Within r2SCAN, wurtzite Al0.67Sc0.33N doped with 16.7% Y on the cation sites ((0001) film, -3% biaxial strain, one Al24Sc16Y8N48 SQS, single-domain) (remark: not checked against measurements) is found to have an elastic constant C11 of 264 GPa, an elastic constant C12 of 154 GPa, an elastic constant C13 of 131 GPa, an elastic constant C33 of 219 GPa and an elastic constant C44 of 69 GPa.
a free-standing (001) film of 6 cation layers cut from polar orthorhombic (Pca21) ZrO2 (polar axis c, at +3% biaxial strain, with 1 × (OH⁻ added on the positive face and H⁺ added on the negative face) per 28 Å² cell) was studied in one-shot HSE06 on r2SCAN+rVV10 orbitals and geometries (remark: this method missed its lab check; sensitive to the arrangement of H; the k-mesh can miss a band edge), where its ionisation energy (from the bulk band edge, polarization's positive face) equals 7.58 eV and its ionisation energy (from the bulk band edge, polarization's negative face) equals 7.09 eV.
Within transition-state theory on ωB97M-V//r2SCAN+rVV10, the reaction Ru(tmm)(CO)3 → Ru(tmm)(CO)2* + CO (Ru(tmm)(CO)3 = tricarbonyl(trimethylenemethane)ruthenium) at a full inhibitor layer of methanesulfonic acid (bound by MeSO3H + OH* → CH3SO3* + H2O; 3.4 per nm²), less one molecule per cell, on amorphous SiO2 with 4.1 OH/nm² (1.45 nm² periodic slab, gas held at 10 Pa) (remark: not checked against measurements; a product has no bond to the surface, and might desorb; one patch of a glass that a learned potential made; the slab has a lower form; with estimated vibrations) is found to have a log10 of the reverse rate constant in s⁻¹ (250 °C) of 10.8, a Arrhenius activation energy of desorption of the gaseous product (250 °C) of 0.29 eV and a log10 of the rate constant of desorption of the gaseous product in s⁻¹ (250 °C) of 12.4.
Within r2SCAN, an H atom (of a hydroxyl; nearest O at 0.998 and 1.67 Å; its O has Zn at 1.97 Å (which has 5 O), In at 2.31 Å (5 O), In at 2.34 Å (5 O)) at interstitial H (charge +1; as a hydroxyl; nearest metals Zn at 2.3 Å, Zn at 2.3 Å, In at 2.6 Å, In at 2.9 Å and In at 3.0 Å) in non-crystalline In–Ga–Zn oxide with [In]:[Ga]:[Zn] = 3:1:2 (remark: such values missed their lab check, which had only other elements; a learned potential made the glass) is found to have a quadrupole coupling C_Q of ²H of 0.199 MHz and a field-gradient asymmetry η of 0.09.
Within a collision-limit estimate on CCSD(T)//PBE0-D3(BJ), the gas-phase reaction MoCpMe(CO)3 → MoCpMe(CO)2 + CO (remark: not checked against measurements) is found to have a log10 of an upper bound on the high-pressure rate constant in s⁻¹ (200 °C) of 1.7, a log10 of an upper bound on the high-pressure rate constant in s⁻¹ (300 °C) of 4.6 and a log10 of an upper bound on the high-pressure rate constant in s⁻¹ (400 °C) of 6.6.
the decomposition of surface-bound CH2CCHC(CH2)OH to surface-bound CH2CCHC(CH2)O and hydrogen adatom on Mo(111) was studied in RPBE//rev-vdW-DF2 (remark: not checked against measurements), where its reaction energy (each species adsorbed separately) equals -1.30 eV.
Y on Si's site in zinc-blende SiGe in F-43m (an ordered alloy, net spin 0 μB at charge +1 and 1 μB at charge 0) was studied in HISS (remark: other motions may carry the capture; one vibration describes it poorly; from an extrapolated curve; such barriers missed their lab check, and real ones can be far lower), where its Marcus capture barrier (electron capture at charge +1) equals 0.67 eV.
Within transition-state theory on rev-vdW-DF2//r2SCAN+rVV10, the reaction [C2H3O2]* + Hf(MeCp)2Me2 → Me* + [C2H3O2]Hf(MeCp)2Me (Hf(MeCp)2Me2 = dimethylbis(methylcyclopentadienyl)hafnium) at a full inhibitor layer of acetic acid (bound by AcOH + NH2* → C2H3O2* + NH3; 4.3 per nm²), less one molecule per cell, on amorphous Si3N4 surface with 4.3 NH2 nm⁻² and 4.3 NH nm⁻² (1.16 nm² periodic slab, gas held at 10 Pa) (remark: not checked against measurements; crowded by its periodic images; from a constrained structure, not a true saddle; its edge-sharing tetrahedra may be unusually reactive; one patch of a glass that a learned potential made; the slab has a lower form; with estimated vibrations) is found to have a log10 of the net rate per site in s⁻¹, ignoring competing reactions (150 °C) of -13.9, a log10 of the net rate per site in s⁻¹, ignoring competing reactions (250 °C) of -11.7 and a log10 of the net rate per site in s⁻¹, ignoring competing reactions (350 °C) of -10.2.